Calculated properties

At the hybrid DFT (HSE06) level, a substitutional vanadium impurity at the Cr site in Cu$_2$CoCrO$_4$ [C2/m] (1 in 4) shows a ΔE$_{sub}$ of -0.86 eV.
At the DFT (r2SCAN) level, a substitutional Pd impurity at the Au site (Pd$_\text{Au}$) (7-fold site) in Au$_3$Sn$_2$Sb$_2$ [C2/m] (1 in 12) shows a ΔE$_{sub}$ of -0.68 eV.
At the hybrid DFT (HSE06) level, a substitutional S impurity at the O site (S$_\text{O}$) (site 1 of 4) in GaNbO$_4$ [C2/m] (1 in 24) shows a ΔE$_{sub}$ of 4.15 eV.
At the DFT (PBEsol) level, a substitutional Bi impurity at the Te site (Bi$_\text{Te}$) in Sc$_2$Se$_2$Te [Immm] (1 in 9) shows a ΔE$_{sub}$ of 1.91 eV.
According to hybrid DFT (HSE06), Ag substituting for Pt in PtNiAl2 [I-4m2] (1 in 9) (remark: doubtful) has a ΔE$_{sub}$ of 2.37 eV.
According to TM, a substitutional Ga impurity at the Al site (Ga$_\text{Al}$) in purple gold (AuAl$_2$) (1 in 16) has a ΔE$_{sub}$ of 0.19 eV.
According to r²SCAN+rVV10, a substitutional vanadium impurity at the Ti site (next to 12 Co, 2 Ta and 2 Ti) in Ti$_2$TaMoCo$_8$ [Pmm2] (1 in 4) (remark: doubtful: it includes the strain energy of another functional's geometry) has a ΔE$_{sub}$ of 0.66 eV.
According to DFT (r2SCAN), a substitutional Pb impurity at the Nb site (Pb$_\text{Nb}$) in NbS [P$\bar{3}$m1] (1 in 18) has a ΔE$_{sub}$ of 3.21 eV.
At the PET-OMat-S (machine-learned potential) level, a substitutional P impurity at the Se site (P$_\text{Se}$) (6-fold site) in Y$_4$Se$_3$O$_2$ [C2/m] (1 in 9) shows a ΔE$_{sub}$ of -0.10 eV.
At the DFT (r2SCAN) level, a substitutional Zn impurity at the In site (Zn$_\text{In}$) in Au$_3$Ag$_7$In$_2$ [P2/m] (1 in 4) shows a ΔE$_{sub}$ of 0.29 eV.
According to DFT (r2SCAN), Fe substituting for Ni (site 1 of 2) in Ni3AgAl4 [P4/mmm] (1 in 12) has a ΔE$_{sub}$ of 0.73 eV.
At the DFT (PBEsol) level, a substitutional F impurity at the O site (F$_\text{O}$) in Zr$_3$O [P6$_3$22] (1 in 6) shows a ΔE$_{sub}$ of 2.06 eV.
According to DFT (r2SCAN), Sn substituting for Ga in Zr2GaSb3 [P-4m2] (1 in 4) has a ΔE$_{sub}$ of 0.43 eV.
At the PBEsol+D3(BJ) level, Ga substituting for Ge (6-fold site) in Al6Ge5 [R-3c] (1 in 30) (remark: doubtful: it includes the strain energy of another functional's geometry) shows a ΔE$_{sub}$ of 0.43 eV.
According to PET-OMat-S (machine-learned potential), a substitutional I impurity at the Se site (I$_\text{Se}$) (site 3 of 4) in W$_3$VSe$_8$ [P$\bar{6}$m2] (1 in 24) (remark: doubtful: it includes the strain energy of another functional's geometry) has a ΔE$_{sub}$ of 1.59 eV.
According to r²SCAN+SOC, Ru substituting for Ir in Ir2CoGa4 [R-3m] (1 in 8) has a ΔE$_{sub}$ of 0.67 eV.
At the LAK level, a substitutional Si impurity at the Ge site (Si$_\text{Ge}$) in Mg$_3$PtAl$_3$Ge$_2$ [P$\bar{6}$2m] (1 in 6) (remark: doubtful: it includes the strain energy of another functional's geometry) shows a ΔE$_{sub}$ of 0.12 eV.
According to DFT (r2SCAN), a substitutional Cl impurity at the Se site (Cl$_\text{Se}$) (site 2 of 2) in Pb$_7$S$_4$Se$_3$ [C2/m] (1 in 9) has a ΔE$_{sub}$ of -0.20 eV.
At the PET-OMAD-S (machine-learned potential) level, a substitutional Zn impurity at the Sn site (Zn$_\text{Sn}$) in ScPt$_2$Sn [P6$_3$/mmc] (1 in 8) shows a ΔE$_{sub}$ of 0.40 eV.
According to DFT (PBEsol), a substitutional Li impurity at the Au site (Li$_\text{Au}$) in Au$_3$Ag$_7$Zn [P3] (1 in 9) has a ΔE$_{sub}$ of -0.54 eV.
According to hybrid DFT (HSE06), a substitutional I impurity at the S site (I$_\text{S}$) (site 6 of 7) in Ta$_3$WS$_7$Se [Cm] (1 in 21) (remark: doubtful: it includes the strain energy of another functional's geometry) has a ΔE$_{sub}$ of 0.51 eV.
At the DFT (r2SCAN) level, P substituting for Ge in Si2GeSn [Ama2] (1 in 8) shows a ΔE$_{sub}$ of 0.39 eV.
At the DFT (LDA) level, a substitutional Ag impurity at the Pt site (Ag$_\text{Pt}$) in LaPtCu$_4$ [P$\bar{6}$m2] (1 in 6) (remark: doubtful: it includes the strain energy of another functional's geometry) shows a ΔE$_{sub}$ of 1.50 eV.
According to DFT (r2SCAN), a substitutional Ba impurity at the Ca site (Ba$_\text{Ca}$) in orthorhombic CaTiO$_3$ [Pnma] (1 in 8) has a ΔE$_{sub}$ of 1.05 eV.
At the optB88-vdW level, a substitutional Si impurity at the C site (Si$_\text{C}$) (next to 3 Ta and 3 Zr) in Zr$_2$TaC$_2$N [P3m1] (1 in 8) (remark: doubtful: it includes the strain energy of another functional's geometry) shows a ΔE$_{sub}$ of 3.38 eV.
According to DFT (r2SCAN), a substitutional Mn impurity at the W site (Mn$_\text{W}$) in TiWCo$_3$Al$_3$ [P$\bar{4}$m2] (1 in 4) has a ΔE$_{sub}$ of -0.90 eV.
According to DFT (PBEsol), a substitutional Cs impurity at the Rb site (Cs$_\text{Rb}$) in RbAgC$_2$ [P4/mmm] (1 in 8) has a ΔE$_{sub}$ of 0.00 eV.
According to PET-OMat-S (machine-learned potential), a substitutional Ge impurity at the Sn site (Ge$_\text{Sn}$) (site 2 of 4) in Sn$_2$S$_3$Te [Pm] (1 in 8) (remark: doubtful: it includes the strain energy of another functional's geometry) has a ΔE$_{sub}$ of 0.91 eV.
At the DFT (r2SCAN) level, a substitutional Hf impurity at the Ta site (Hf$_\text{Ta}$) in wolframite-type ScTaO$_4$ (1 in 4) (remark: doubtful) shows a ΔE$_{sub}$ of 1.42 eV.
According to DFT (PBEsol), Ag substituting for Mg in MgIn2O4 [Imma] (1 in 4) (remark: doubtful) has a ΔE$_{sub}$ of 6.18 eV.
At the PET-OMat-S (machine-learned potential) level, Ta substituting for Sc in ScPt2Si2 [P4/nmm] (1 in 8) shows a ΔE$_{sub}$ of 2.40 eV.
At the PET-OMat-S (machine-learned potential) level, a substitutional Fe impurity at the Cu site (Fe$_\text{Cu}$) in CoCuSn$_4$ [P4/mmm] (1 in 4) shows a ΔE$_{sub}$ of 0.28 eV.